First-principles data

Compound  Symmetry  System  Method  Remark  Result
Cd3 In1  Pm3̄m, cubic  cell and coordinates from the r²SCAN meta-GGA  HSE06 + Boltzmann transport with a constant mean free path  the same calculation in r2SCAN missed its lab check; the lattice has imaginary phonons at 295 K in one or more functionals  ordinary weak-field Hall coefficient at 295 K (negative if electron-like) -0.233 ×10⁻¹⁰ m³/C
zirconium-alloyed rutile TiO₂ containing 4 Zr in place of Ti per 8 formula units  -  one quasi-random supercell, fully relaxed lattice, P1 symmetry, parent rutile axes a ≤ b  DFT-PBEsol  not checked against measurements; undoped rutile TiO2 comes out much too soft; includes local shifts around the defects  mean polar displacement of Ti along a 0.018 Å; mean polar displacement of Ti along b 0.067 Å; mean polar displacement of Ti along c 0.032 Å
gas-phase dissociation Si(allyl)F3 → SiF3 + allyl  -  -  ωB97M-V//ωB97X-D3(BJ)  not checked against measurements  bond dissociation energy at 0 K 3.67 eV
SiC adsorbed on Si-terminated TaSi2(10-12)  -  -  rev-vdW-DF2  -  net Bader charge on the adsorbate -1.80 e; work function change on adsorption (one adsorbate per 1.53 nm²) -0.05 eV; highest harmonic wavenumber of the adsorbate 752 cm-1
the reaction cyclo[C(CHCH3)CHCHCHCHCH]* → cyclo[C(CHCH2)CHCHCHCHCH]* + H* on Ru(10-11)  -  -  r2SCAN+rVV10//rev-vdW-DF2  the same calculation in rev-vdW-DF2 missed its lab check  activation barrier from the adsorbed reactant 0.34 eV
adsorbed WF₆ on a bare β-Mo₂N (001) surface  -  not dissociated, surface concentration 0.69E14 cm-2  vdW-DF2  the same calculation in r2SCAN+rVV10 missed its lab check; the surface is metastable, as it has a lower form  adsorption energy (negative if bound) -2.41 eV
Kr–Rh pair (neutral atoms, isolated)  -  lowest state found, E(AB) − E(A) − E(B)  scalar-relativistic LDA  not checked against measurements  interaction energy (2.2 Å apart) -0.627 eV; interaction energy (2.4 Å apart) -0.803 eV; interaction energy (2.6 Å apart) -0.686 eV; interaction energy (2.8 Å apart) -0.511 eV; interaction energy (3 Å apart) -0.369 eV
α-quartz SiO₂  P3₂21, trigonal  defect pair of F at the O position and Ge at the Si position, charge 0, spin 1/2, about C1 symmetry, nucleus: Si with 4 O at 1.60 to 1.61 Å, 3.17 Å from the atom with the most spin  DFT-HSE06  -  net spin on the atom (in its Voronoi cell) 0.005 electrons; net s spin on the atom (in its PAW sphere) 0.001 electrons; net p spin on the atom (in its PAW sphere) 0.002 electrons; net d spin on the atom (in its PAW sphere) 0.002 electrons